First-principles data

HSE predicts that ZrPtCu2 (P4/mmm, no. 123) has a density of states within about 0.2 eV of the Fermi energy of 0.804 states/eV per atom.
SevenNet-l3i5+D3(BJ) (machine-learned potential) gives BiCuO2 (P63/mmc, no. 194) an elastic tensor component C44 of 7.44 GPa, a highest Γ-point phonon frequency of the simulation cell of 668.9 1/cm and an isotropic Poisson ratio (VRH) of 0.418.
r2SCAN+D4 predicts that MgZnCd5O7 (Cm, no. 8) has a mh* (harmonic average over directions) of 0.377 m_e.
BEEF-vdW predicts that Ca2HfTaN4 (P2/m, no. 10) has a density of states within about 0.2 eV of the Fermi energy of 0.201 states/eV per atom.
HSE predicts that YAuP (P-6m2, no. 187) has a B0 of 111 GPa.
PET-MAD-S 1.6 (machine-learned potential) predicts that Ge2Sn2Si3C (Amm2, no. 38) has a polycrystalline shear modulus in the Voigt-Reuss-Hill approximation of 42.72 GPa, a VRH Young's modulus of 107.8 GPa, a highest Γ-point phonon frequency of the simulation cell of 551.9 1/cm, an isotropic Poisson ratio (VRH) of 0.261, a theoretical Vickers hardness (Hv, empirical model) of 6.451 GPa and an isotropic aggregate VP of 5.339 km/s.
HSEsol predicts that Pd2CuSn4 (R-3m, no. 166) has a calculated VBM–CBM gap of 0.00 eV.
r²SCAN gives GeSi4 (I-4m2, no. 119) (remark: without LO-TO splitting) a maximum zone-center phonon frequency (no LO-TO splitting) of 503 1/cm.